According to ωB97X-D3(BJ), gaseous WO2Cl2⁺ (doublet, cation of: dichlorodioxotungsten) has a Hirshfeld charge on the W atom of 0.93 e, a least positive Hirshfeld charge on one O atom of -0.12 e, a most positive Hirshfeld charge on one O atom of -0.02 e, a Hirshfeld charge on each Cl atom of 0.10 e, a Hirshfeld spin population on the W atom of -0.10 and a lowest Hirshfeld spin population on one O atom of 0.27.